{"compound": "Pt₃Se₄Te₂", "space_group": "Cm", "system": "at 6 gigapascals", "method": "r²SCAN+D3(BJ)", "a [angstrom]": 11.62, "b [angstrom]": 3.819, "c [angstrom]": 8.140, "ρ [g/cm³]": 10.64, "nearest-neighbor distance averaged over all atoms [angstrom]": 2.540, "minimum first-shell distance around Pt [angstrom]": 2.496}